Simulation summary

Crystal  Space group  System  Theory  Remark  Result
Pb2ZrTiO6  R3m  Se on O's site, on the 9b site with 1 Ti + 1 Zr neighbours at a mean 2.05 Å  DD-RSH-CAM  a lower state may be missing; a further charge may be stable  upper limit of the stable charge-state range 6 e; lowest stable defect charge state 0.00 e
amorphous ternary oxide containing gallium and zinc in a mole ratio of 1 to 1  -  O atom (bonded to 2 Ga and 1 Zn at 1.83 to 1.95 Å) (the lower in coupling of 2 such), pristine, quenched model 3  HSE06 on r²SCAN geometries  such values missed their lab check; a learned potential made the glass  ¹⁷O C_Q 4.21 MHz
Co(CO)3(NO)_ad → Co(CO)2(NO)_ad + CO_ad on I-precovered CoSi2(111) (Si-term., 5.4 I_ad/nm²)  -  periodic surface cell of 1.12 square nanometres  RPBE//rev-vdW-DF2  DFT didn't follow the whole path; the reactant is unbound in this method, so this means little  forward activation barrier from the adsorbed reactant 2.19 eV
H3PO4-mediated Si–O bond scission in the SiO2 model cluster Si(OSiH3)F2-OSiH3 in water  -  +1 explicit H2O, [etchant] = 1 M, associative route  PBE0-D3(BJ)/SMD//B3LYP-D4  this method missed its lab check  G_rel of the reactant complex (RC) at 25 °C, with the infinitely separated reactants set to zero 29.5 kJ/mol; Gibbs free energy change at 25 °C from the separated reactants to transition state 1 (Si-O bond-forming step) 40.6 kJ/mol; Gibbs free energy of the intermediate (adduct) relative to the separated reactants at 25 °C 33.2 kJ/mol; ΔG(TS2, Si–O cleavage + H transfer) vs. separated reactants at 25 °C 50.3 kJ/mol; Gibbs free energy of the product complex relative to the separated reactants at 25 °C 32.9 kJ/mol
Rh(hfac)(CO)2 adsorbed on Rh(211) precovered with 10.1 H per nm²  -  1.78 nm² cell, hfac: hexafluoroacetylacetonate  rev-vdW-DF2  this method missed its lab check on clean surfaces; it binds differently on the clean surface  change in E_ads with respect to the pristine surface (positive = less strongly bound) 0.94 eV
substitutional Ir at a site 0.3 Å below the Ru(10-11) surface  -  -  RPBE on rescaled rev-vdW-DF2 geometries  the same calculation in rev-vdW-DF2 missed its lab check on pure metals  energy to replace one ruthenium atom with iridium using the elemental solids as reservoirs -0.41 eV; solute segregation energy (zero at the corresponding site 4.4 Å deep, negative where this site is more stable) -0.18 eV
gas-phase reaction TiH2I2 + H2 → TiH3I + HI  -  -  r²SCAN-D4//ωB97X-D3(BJ)  the same calculation in ωB97M-V missed its lab check on transition metals' reaction enthalpies  Δ_rH(298 K) 197.3 kJ/mol
O vacancy occupied by a single H atom in amorphous In-Si-Zn-O (In:Si:Zn = 3:1:2)  -  -  r²SCAN  a learned potential made the glass; not checked against measurements  standard deviation over sites of the lowest single-hop barrier, charge +1, from H on metal to a hydroxyl 0.31 eV; lowest single-hop barrier, standard deviation over sites (q = +1, H moves among the metals) 0.52 eV
amorphous ternary oxide containing indium and zinc in a mole ratio of 1 to 1  -  Zn atom (neighbours O at 2.00, 2.02, 2.04 and 2.08 Å; nearest metal Zn at 2.76 Å), pristine, quenched model 6  HSE06 ΔSCF on r²SCAN geometries  not checked against measurements; a learned potential made the glass  Zn 2p binding energy relative to the average for zinc in the defect-free film 0.41 eV
gaseous Fe(C6H6)(C4H6)⁺  -  cation of: (benzene)(butadiene)iron  ωB97M-V//ωB97X-D3(BJ)  -  spin multiplicity of the ground state 2
clean Ge(111)-2×2 with adatoms  -  reaction GeCl4(g) → GeCl3* + Cl* (dissociative adsorption; GeCl3 goes to the Ge rest atom and Cl to the Ge adatom) at an adatom and the nearest rest atom (bare Ge and bare Ge), 1.66 nm² cell  rev-vdW-DF2//r²SCAN+rVV10  not checked against measurements  adsorption energy before reaction (negative if bound) -0.50 eV; E_rxn (product vs. separated reactants) -1.76 eV
amorphous ternary oxide containing indium and gallium in a mole ratio of 1 to 1  -  In atom (bonded to 5 O; to 6 O without the defect; 2.25 Å from the defect) at an O vacancy (charge 0; the missing O was bonded to 3 In and 1 Ga; nearest metals In at 1.7 Å, Ga at 1.8 Å, In at 2.2 Å, In at 2.6 Å and Ga at 3.0 Å)  LAK on r²SCAN geometries  such values missed their lab check, which had only other elements; a learned potential made the glass; the sign means little, as η is near 1  indium-115 quadrupolar coupling C_Q -226 MHz
c-silicon  -  substitutional tin impurity adjacent to a substitutional platinum impurity (SnSi–PtSi), charge -1, spin 1/2, about C1 symmetry, nucleus: Sn with 3 Si at 2.55 to 2.56 Å and 1 Pt at 2.56 Å, part of the defect, 2.56 Å from the atom with the most spin  PBEsol on HSE06 geometries  not a gapped ground state in this method; sensitive to the k-mesh  net unpaired spin inside the atomic Voronoi polyhedron 0.007 electrons
an O vacancy with 2 N in place of 2 O beside it near the interface of amorphous HfO2 on monolayer WS2  -  1.1 Å into the amorphous HfO2 from interface 1  HISS  one site in one model; a metastable level in HSE06; involves a charge at which two N have bonded as N2 or its anion; a nearby site is lower; a lower state of another sort isn't counted; includes a wider rearrangement of the stack; the same calculation in HSE06 missed its lab check  E_t − E_V (+3/+2, ML WS2) 1.46 eV
orthorhombic nickel monosilicide  #62  freestanding (001) thin film (t = 1.11 nm), atomic layers: 16, termination: Si on Ni (both surfaces), as-cut outer layer spacing: 0.59 Å, adsorbate: O (ordered, top surface), coverage: 5.9 atoms/nm²  PBEsol on rescaled r²SCAN geometries  not checked against measurements  E_ads per O atom (vs. ½ O2, negative = exothermic, ZPE excluded) -2.99 eV
fluorinated rutile GeO2(110), with 5.6 terminal F and 5.6 bridging F per nm²  -  band of the symmetric Ge-F stretch of F bonded to two Ge (6 modes per cell), 1.1 nm² cell  r²SCAN+rVV10  such values missed their lab check in r2SCAN+rVV10  intensity-weighted harmonic frequency ΣI_iω_i/ΣI_i 541 1/cm
tetragonal KNbO3(001) film (space group P4mm) between two short-circuited NbO2-terminated SrNbO3(001) electrodes  -  17 cation planes thick, ending in KO, cubic perovskite SrNbO3 strained to fit the film, started as one domain, polarity named as it started, at the interface that the polarization points away from  r²SCAN+rVV10  not checked against measurements; the film split into two opposed domains, so its polarization and field are only means  N_contacts/A for O(film)–Nb(electrode) 6.3 per nm²; minimum O(film)–Nb(electrode) interatomic distance d_min 1.85 Å; mean contact distance between the film's oxygen and the electrode's niobium atoms 1.85 Å; N_contacts/A for K(film)–O(electrode) 25.4 per nm²; minimum K(film)–O(electrode) interatomic distance d_min 3.02 Å; mean contact distance between the film's potassium and the electrode's oxygen atoms 3.02 Å
hydroxylated bixbyite In2O3(111), with 3.4 bridging OH per nm²  -  S atom (in SH; bonded to H, and to 2 In of the surface) of the adsorbed product of the step OH* + H2S → SH* + H2O, coverage 0.56 per nm²  r²SCAN+rVV10  the product may have lower forms  S-H bond distance 1.34 Å; shortest adsorbate–surface S–In distance 2.68 Å; longest adsorbate–surface S–In bond 2.73 Å; vertical position with respect to the top non-H surface atom prior to adsorption 0.6 Å
amorphous oxide with a metal composition of In:Ga:Zn = 1:1:4  -  Zn atom (bonded to 4 O; 3.64 Å from the defect) (the lower in coupling of 2 such) at interstitial H (charge -1; as a hydroxyl; nearest metals Ga at 2.4 Å, Ga at 2.6 Å, Ga at 2.6 Å, Zn at 2.7 Å and Zn at 2.8 Å)  r²SCAN  such values missed their lab check; a learned potential made the glass; it may ionize in a larger cell; metals trap two of the electrons, and in HSE06 such forms are almost never as stable as charge +1; includes a lasting rearrangement of the glass  C_Q(⁶⁷Zn) 26.8 MHz; η (EFG) 0.18
hexagonal hafnium diboride  #191  Cr_i migration  RPBE on r²SCAN geometries  not checked against measurements  migration energy in the (001) plane 1.79 eV; barrier to long-range 3D migration 1.90 eV; ΔE (true interstitial − most stable form, on a host atom's site) 0.91 eV; direct interstitial hopping barrier (no intermediate substitutional configuration) 0.89 eV
ZrSiO4  I41/amd  F on O's site next to F on O's site, charge +1, spin 1/2, about C2 symmetry  HSE06  this charge is never the stable one  net unpaired spin on all fluorine atoms combined 0.08 electrons; net unpaired spin on all oxygen atoms combined 0.15 electrons; net unpaired spin on all silicon atoms combined 0.01 electrons; net unpaired spin on all zirconium atoms combined 0.76 electrons
reaction Al(CH3CH(CH2)CH3)3* → Al(CH3CH(CH2)CH3)2* + CH3CH(CH2)CH3* on Al/Ni-terminated NiAl(110) precovered with 1.8 CH3CH(CH2)CH3 per nm²  -  periodic surface cell of 1.64 square nanometres  RPBE//rev-vdW-DF2  -  transition-state energy relative to the gas-phase reactant 1.24 eV
amorphous ternary oxide containing indium and gallium in a mole ratio of 1 to 2  -  Ga atom (bonded to 5 O; 3.12 Å from the defect) at interstitial H (charge -1; as H on metal; nearest metals Ga at 1.7 Å, In at 2.1 Å, Ga at 2.5 Å, Ga at 3.1 Å and Ga at 3.4 Å)  r²SCAN  such values missed their lab check; a learned potential made the glass; usually not the lowest form at this charge  NQCC C_Q for Ga-71 15.4 MHz; η (EFG) 0.34
polar Pca2_1 ZrO2(001) slab between two WSi2(110) electrodes held at the same potential  -  8 cation planes thick, tetragonal WSi2 strained to fit the film, abrupt single-domain model, polarization counted from cubic fluorite  r²SCAN+rVV10  not checked against measurements; the electrode is strained by up to 7.2%  internal electric field along the film normal (positive along the polarization) 6.0 MV/cm